Calculated properties

[r2SCAN] α-Si₃N₄ (P31c), neutral Si vacancy (VSi), 6c position, (x, y, z) = (0.08, 0.51, 0), silicon-rich environment: defect formation energy = 10.75 eV
[r2SCAN+rVV10] V₂O₅ (C2/m), neutral O vacancy (Vac_{O}), Wyckoff position 4i (0.15, 0, 0.48), O-rich limit: defect formation energy = 2.08 eV
[r2SCAN] Ni₅Al₃ (Cmmm), neutral Ni vacancy (VNi), 4h site at (0.28, 0, 0.5), Ni-rich conditions: defect formation energy = 1.49 eV
[r2SCAN] CaLa₂Cu₂O₆ (I4/mmm), neutral La vacancy (VLa), La-rich regime: defect formation energy = 9.46 eV
[r2SCAN] Ca3Ga2N4 (C2/c), neutral Ga vacancy, Ga-rich: defect formation energy = 5.11 eV
[r2SCAN] hexagonal Pd₂Si, neutral Pd vacancy (VPd), 3f site (0.39, 0, 0), under Pd-rich conditions: defect formation energy = 1.56 eV
[r2SCAN] Ba₅Ta₂O₉(O₂) (C2/c), neutral Ta vacancy (VTa), Ta-rich regime: defect formation energy = 14.35 eV
[r2SCAN] B2 YbTl, neutral Tl vacancy (VTl), Tl-rich regime: defect formation energy = 1.44 eV
[r2SCAN] α-TeO₂ (P4₁2₁2), neutral O vacancy (VO), O-rich regime: defect formation energy = 2.66 eV
[r2SCAN+rVV10] Cu₂In₂Te₃S (C2), neutral S vacancy (VS), S-rich regime: defect formation energy = 2.54 eV
[r2SCAN] BeSiAsP (Cc), neutral P vacancy (VP), P-rich regime: defect formation energy = 3.71 eV
[r2SCAN] Pb₄Zr₃TiO₁₂ (I4mm), neutral Ti vacancy (VTi), Ti-rich regime (remark: Another defect let the crystal relax to a form that is 3 meV per atom lower, so the crystal is unstable at 0 K): defect formation energy = 12.54 eV
[r2SCAN] Ga₄As₃N (P4̄3m), neutral As vacancy (VAs), As-rich regime: defect formation energy = 2.36 eV
[r2SCAN] tetragonal AgInS₂, neutral S vacancy (VS), S-rich regime: defect formation energy = 2.15 eV
[r2SCAN] Ag₂GaAlO₄ (P3̄m1), neutral Ga vacancy (VGa), Ga-rich regime: defect formation energy = 8.65 eV
[r2SCAN] CaAl₂C₂ (P3̄m1), neutral Ca vacancy (VCa), Ca-rich regime: defect formation energy = 4.19 eV